Simulation summary

formula	case	theory	remark	result
W on Zn's site with added H near the interface of amorphous HfO2 on amorphous InGaZn4O7	0.3 Å into the amorphous HfO2 from interface 1	HSE06	one site in one model; includes a wider rearrangement of the stack; the passivant doesn't stay bonded at the defect; not checked against measurements	binding energy (positive if bound) relative to interstitial H 5.8 Å into the amorphous InGaZn4O7 (Fermi level at the VBM of amorphous InGaZn4O7) 0.00 eV; binding energy (positive if bound) relative to interstitial H 5.8 Å into the amorphous InGaZn4O7 (Fermi level at mid-gap of amorphous InGaZn4O7) 0.00 eV; binding energy (positive if bound) relative to interstitial H 5.8 Å into the amorphous InGaZn4O7 (Fermi level at the CBM of amorphous InGaZn4O7) 0.00 eV
amorphous indium gallium zinc oxide with an atomic ratio of In:Ga:Zn = 1:2:1	Zn atom (neighbours O at 1.90, 1.93 and 1.94 Å; H at 1.62 Å; nearest metal Zn at 3.05 Å; 1.62 Å from the defect) at an O vacancy holding two H (charge 0; as two H on metals; the missing O was bonded to 2 In, 1 Ga and 1 Zn; nearest metals Zn at 2.1 Å, In at 2.2 Å, Ga at 2.3 Å, In at 2.4 Å and In at 3.3 Å)	LAK on r2SCAN geometries	such values missed their lab check; a learned potential made the glass	quadrupole coupling C_Q of ⁶⁷Zn 13.6 MHz; field-gradient asymmetry η 0.47
fluorinated (-111) surface of monoclinic HfO2 with 18.3 F atoms per nm²	surface F atom (bonded to Hf, and to Al of the adsorbate; 0.1 Å above the adsorbate-free surface's top heavy atom) beside intact adsorbed AlCl3, surface coverage 0.76 nm⁻²	r2SCAN ΔSCF on r2SCAN+rVV10 geometries	its lab check passed, but had no case like this; the surface is metastable, as it has a lower form; a bond of the surface opens	core-level F 1s binding energy (from the vacuum level of the adsorbate-free surface, calibrated to one measured line) 693.57 eV
α-cristobalite SiO2(101) surface with 4.9 single silanol groups/nm²	reaction Zn-O-H* + InMe3 → Zn-O-InMe2* + CH4 (next cycle's ligand exchange; following O-H* + ZnMe2 → O-ZnMe* + CH4 and then O-ZnMe* + H2O → O-Zn(OH)* + CH4; the grafted Zn is bonded to one O and one OH of the surface), in-plane supercell area of 1.63 nm²	HSE06-D3(BJ)//r2SCAN+rVV10	-	calculated gap of the thin slab with its surface states (before the step) 6.74 eV; highest occupied level of the slab (before the step, relative to vacuum) -8.38 eV; lowest unoccupied level of the slab (before the step, relative to vacuum) -1.64 eV; calculated gap of the thin slab with its surface states (at the transition state) 4.72 eV
solid Cr(py)(CO)3	molecular crystal, sp. gr. P21/c, Z(primitive) = 4	r2SCAN-D4//rev-vdW-DF2	the same calculation in rev-vdW-DF2 missed its lab check on differences between like compounds; melting and decomposition are ignored; this method overstates metal-organics' vapor pressures, on average over tenfold	log10 of the vapor pressure in Pa (25 °C) -0.5; log10 of the vapor pressure in Pa (75 °C) 1.8; log10 of the vapor pressure in Pa (125 °C) 3.6; sublimation temperature at a vapor pressure of 1 Torr 356 K
gaseous SiF(NCO)	name: fluoro(isocyanato)silicon	binary-encounter-Bethe (BEB) theory on G0W0 levels//ωB97X-D3(BJ)	not checked against measurements	electron energy at the peak of the ionization cross section 88 eV
reactant complex of the gas-phase reaction MoCp2 + Si(OH)(OSiH3)3 → MoH(OSi(OSiH3)3)Cp2	triplet; second reactant: a molecular model of a lone silanol; surface modeled: silica	ωB97M-V//ωB97X-D3(BJ)	not checked against measurements	enthalpy at 298 K relative to the separated reactants -42.8 kJ/mol
amorphous phase of Nb2O5	reaction Nb-O + CH3OH → Nb-OCH3 + H-O of one molecule with one Nb-O bond, avg. over 3 typical bond sites	rev-vdW-DF2 on r2SCAN+rVV10 geometries	the same calculation in r2SCAN+rVV10 missed its lab check on reaction energies; a learned potential made the glass; the search is unsure in glasses with a metal; at some sites the attacked bond doesn't fully break; the search may have missed a lower form; at some sites it includes a lasting rearrangement of the glass	reaction energy (from the free gas and the empty glass, negative if favourable) 0.40 eV
SiO2/relaxed Si0.25Ge0.75(001)	O atom (bonded to 2 Si at 1.61 to 1.63 Å with an angle of 136°; 3.4 Å from the defect's centre; 1.6 Å into the amorphous SiO2 from the interface) at a Ge dangling bond (backed by two Ge and one Si) (charge 0; spin moment 1 μB; 0.5 Å into the Si0.25Ge0.75 from the interface) in a stack	r2SCAN ΔSCF on HSE06 geometries	atoms' shifts narrowly missed their lab check; one small model of the interface; the alloy is an ordered stand-in; the mean of any spin-split line	core-level O 1s binding-energy shift (relative to the same atom without the defect) -0.08 eV
O dangling bond (backed by one Hf) with added H near the interface of amorphous HfO2 on monolayer WSe2	1.3 Å into the a-HfO2 from interface 1	HISS	one site in one model; includes a wider rearrangement of the stack; the defect moves or rebonds away from this site; a lower structure may be missing; not checked against measurements	binding energy (positive if bound) relative to a free H atom (Fermi level at the VBM of monolayer WSe2) 5.08 eV
the gas-phase ligand exchange TiHF3 + BH3 → TiH2F2 + BH2F	-	collision-limit rate theory on CCSD(T)//ωB97X-D3(BJ)	not checked against measurements; no saddle was found, and the real rate may be far lower; the pair may be trapped as a complex	log10 of an upper bound on the rate constant in cm³ molecule⁻¹ s⁻¹ (100 °C, high-pressure limit) -18.2; log10 of an upper bound on the rate constant in cm³ molecule⁻¹ s⁻¹ (200 °C, high-pressure limit) -16.1; log10 of an upper bound on the rate constant in cm³ molecule⁻¹ s⁻¹ (300 °C, high-pressure limit) -14.7; log10 of an upper bound on the rate constant in cm³ molecule⁻¹ s⁻¹ (400 °C, high-pressure limit) -13.8
LiF(100) slab	ligand transfer F* + SiI4 → I* + SiFI3, which hands I to a top Li atom (originally bonded to 5 F), surface area of 1.18 nm² per cell	rev-vdW-DF2//r2SCAN+rVV10	not checked against measurements; the product has a lower form	reaction energy (from the separated reactants to the separated products) 1.17 eV; desorption energy of the gaseous product 0.73 eV
SiF2 surface species on tetragonal MoSi2(110) with Mo and Si in the outermost layer	-	optB88-vdW//rev-vdW-DF2	the same calculation in rev-vdW-DF2 missed its lab check	adsorption energy (negative if bound) -2.08 eV; formation energy (against HF(g), SiH4(g) and H2(g)) -3.27 eV
amorphous In-Zn oxide (In:Zn = 5:1)	In atom (bonded to 4 O and 1 H; to 5 O without the defect; 2.37 Å from the defect) at an O vacancy with one H 2.1 Å away (charge -1; as H on metal; the missing O was bonded to 3 In; the metals nearest to the vacant site are In at 1.7 Å, In at 1.8 Å, In at 2.2 Å, In at 3.6 Å and In at 3.9 Å)	HSE06 on r2SCAN geometries	such values missed their lab check, which had only other elements; a learned potential made the glass; the structure isn't a minimum in HSE06; metals trap two of the electrons, and in HSE06 such forms are almost never as stable as charge +1	quadrupole coupling C_Q of ¹¹⁵In -365 MHz
zinc-blende boron nitride	tungsten incorporated on the boron sublattice (W_B), +1 charge state with 2 unpaired e⁻	r2SCAN + T-matrix	not checked against measurements; the defect's scattering is probably a little low; a charged defect's resonance can depend on the cell's size; leaves out scattering by the defect's spin or reorientation	lowest resonant phonon-scattering frequency (sharp or broad, from the scattering phase shifts) 3.7 THz
fluorinated (-111) surface of monoclinic ZrO2 with 18.0 fluorine atoms per square nanometer	recoil ejection of ZrF from the surface, ZrF kicked collectively along the outward normal, 3 Zr–O + 4 Zr–F bonds to the surface, Zr depth 1.80 Å below the top atom, cell area 1.33 nm², 0 K	r2SCAN molecular dynamics	not checked against measurements; it probably comes clear as an ion, and the cost of making it neutral is counted; the threshold for a recoil of one of its atoms alone could be quite different	threshold recoil energy (at which the Zr leaves as ZrF3) 15.0 eV
HMe-amd adsorbed on Al-terminated Ni2Al3(10-11)	HMe-amd: N,N'-dimethylacetamidine	detailed balance with unit sticking on r2SCAN+rVV10//rev-vdW-DF2	the same calculation in rev-vdW-DF2 missed its lab check on binding energies	log10 of the desorption rate constant in s⁻¹ (200 °C) -8.9; log10 of the desorption rate constant in s⁻¹ (300 °C) -3.8; log10 of the desorption rate constant in s⁻¹ (400 °C) -0.3
otherwise H-covered Si(110)	band of the bend of SiH bonded to three Si (4 modes per cell) beside the reacting site before the step SiH3Cl(g) → SiH3* + Cl* (at two bonded surface atoms (bare Si and bare Si)), 1.3 nm² cell	PBEsol	not checked against measurements	infrared intensity (per cell, field normal to the surface) 1.6 km/mol
amorphous In2O3	O atom (bonded to 4 In at 2.17 to 2.46 Å), defect-free, quenched sample 7	r²SCAN	such values missed their lab check; a learned potential made the glass	quadrupole coupling C_Q of ¹⁷O 3.43 MHz; field-gradient asymmetry η 0.56
bare Ag(111) surface	ordered monolayer of the phosphonic acid C8H19O3P (R-PO(OH)2 → RPO3* + H2, R = octyl), coverage 3.97 molecules nm⁻², 2 per surface cell	optB88-vdW on rev-vdW-DF2 geometries	not checked against measurements; noisy by about 0.05 eV	work function of the uncoated surface 4.81 eV
Si-terminated (0001) surface of 4H-SiC with one hydrogen atom adsorbed on each terminal Si	F atom (in ClF, which has no bond to the surface; bonded to Cl) of reacted ClF3 (split into ClF (with no bond to the surface) and 2 × F (on Si)), surface coverage 1.02 nm⁻²	r2SCAN ΔSCF on r2SCAN+rVV10 geometries	not checked against measurements; other products may be lower	initial-state part of the F 1s shift (relative to F bonded to Cl in gaseous ClF3, a mean over 3 such atoms) -1.64 eV
α-Al2O3(0001) hydroxylated to 15.3 bridging OH/nm²	reaction O-SiHCl2* + H2O → O-SiHCl(OH)* + HCl (co-reactant's ligand exchange; following O-H* + SiHCl3 → O-SiHCl2* + HCl; the grafted Si is bonded to one O of the surface), in-plane supercell area of 1.37 nm²	r2SCAN+rVV10	-	change in the cell's outward dipole (after the step, with any gaseous product gone, from the surface before the step) -0.08 e Å
fcc Ir Σ5(001) twist GB with Ag solute	substitutional at Ir site, 1.35 solute atoms/nm²	PBEsol + SOC + Landauer transport	the same calculation in r2SCAN missed its lab check on pure metals' clean boundaries; may not be converged	specific resistance added to the clean boundary's 0.065 fΩ m²; specific resistance 0.677 fΩ m²; mean electron reflection probability 56.5 %; Landauer conductance per area 0.8357 ×10¹⁵ S/m²
the aqueous cleavage of the Ti-O bond of Ti(OH)3-OTi(OH)3 (a cluster model of TiO2) by acid hydrolysis with H3O⁺	6 further explicit waters, etchant at 1 mol/L, hydrolysis	ωB97M-V/C-PCM//B3LYP-D4	this method missed its lab check; the change with temperature is unreliable; the metal has fewer neighbors than in many solids, so may react far more easily than its film; the metal may hold too few waters; ωB97M-V's barriers on metals are below measured ones; forms with a further bridge, which can be much lower, were left out	log10 of the Eyring rate per bond in s⁻¹ (80 °C, 1 mol/L of etchant) 4.7; log10 of the Eyring rate per bond in s⁻¹ (160 °C, 1 mol/L of etchant) 6.2
N vacancy near the interface of SiO2 on Si3N4 (model 2)	0.0 Å into the a-Si3N4 from interface 1	TASK	one site in one model; shallow levels aren't counted; its rebonding leaves an atom further out short of a bond	stable charge with the Fermi level at the VBM of amorphous Si3N4 1 e; stable charge with the Fermi level at the CBM of amorphous Si3N4 -1 e
β-PbF2(111)	ligand transfer F* + SiCl2(CH3)2 → Cl* + SiFCl(CH3)2, which hands Cl to a top Pb atom (originally bonded to 7 F), 1.35 nm² cell	r2SCAN+rVV10	not checked against measurements	adsorption energy before reaction (negative if bound) -0.71 eV
BaTiO3 perovskite with combined Bi_Ba and K_Ba substitution (1 and 1 per 8 f.u.)	most stable configuration found, cell and ions fully relaxed, Cm symmetry	HSE06 on r2SCAN+rVV10 geometries	not checked against measurements; functionals give different space groups	calculated band gap 3.35 eV
transition state of the gas-phase oxidative addition Rh(acac)(cod) + CH3OH → RhH(CH3O)(acac)(cod)	singlet path; acac: acetylacetonate, cod: 1,5-cyclooctadiene	ωB97X-D3(BJ)	-	magnitude of the imaginary frequency 1198 cm-1; total Hirshfeld charge on the first reactant's atoms 0.20 e
In-Zn-O in the amorphous phase (In:Zn at. ratio 2:1)	In atom (bonded to 6 O; to 5 O without the defect; 2.95 Å from the defect) at an O vacancy (charge +2; the missing O was bonded to 3 In; nearest metals In at 1.9 Å, In at 2.2 Å, In at 2.5 Å, In at 3.0 Å and In at 3.2 Å)	LAK on r2SCAN geometries	such values missed their lab check, which had only other elements; a learned potential made the glass	quadrupole coupling C_Q of ¹¹⁵In 144 MHz
one Sb atom replacing an Ti atom in the topmost plane of the C54-TiSi2(131) surface terminated by both Si and Ti	axes chosen so that a < b < c	rev-vdW-DF2	metastable, as the impurity lies lower away from the site	height of Sb above the clean surface's top atoms 0.11 Å; displacement of Sb from the lattice site 0.19 Å; distance from Sb to the nearest Si 2.78 Å; distance from Sb to the nearest Ti 3.23 Å; Bader charge of Sb 0.01 e; largest displacement of a host atom 0.34 Å
single rhenium adatom on a bare GaAs(110) surface	without surface reaction	HSE06+D3(BJ)//r2SCAN+rVV10	the same calculation in r2SCAN+rVV10 missed its lab check	binding energy against the free atom (positive if bound) 3.45 eV
the reaction NiCp(NO)* → Ni(Cp)* + NO* on Si-terminated NiSi2(111) precovered with 15.6 Si per nm²	1.15 nm² cell	rev-vdW-DF2	the surface itself rearranges; the layer rearranges into a lower form than its reference	Ni-N distance in the transition state (breaking bond) 2.60 Å; magnitude of the transition state's imaginary frequency (rigid slab) 35 cm-1; net Bader charge on the adsorbate in the transition state -2.32 e; zero-point correction to the forward barrier -0.03 eV